Simulation summary

We ran r2SCAN on In₂GeSe (space group I4̄2d) and found that its bulk modulus is 48 GPa. We ran r2SCAN on Zr3TcPd2 (space group P4/mmm) and found that its bulk modulus is 155 GPa. We ran r2SCAN on Ba3RuO6 (space group P21/c) and found that its bulk modulus is 96 GPa. We ran r2SCAN on Re₄PrSi₂ (space group Cmmm) and found that its bulk modulus is 177 GPa. When V₂TiC (space group P4/nmm) is calculated with PBEsol, the bulk modulus is 215 GPa. We ran r2SCAN on cubic perovskite VSrO₃ and found that its bulk modulus is 198 GPa. When AgCd2GaTe4 (space group Cm) is calculated with r²SCAN+rVV10, the bulk modulus is 42 GPa. We ran PBEsol on TiCrC2 (space group P63/mmc) and found that its bulk modulus is 315 GPa. We ran r2SCAN on FeBi₂O₆ (space group C2/c) and found that its bulk modulus is 63 GPa. When MnMgTe₂ (space group I4̄2d) is calculated with r2SCAN, the bulk modulus is 39 GPa. We ran r²SCAN+rVV10 on Sc₂GeTe₄ (space group C2/m) and found that its bulk modulus is 43 GPa. We ran r²SCAN+rVV10 on TlPm3Te2 (space group C2/c) and found that its bulk modulus is 60 GPa.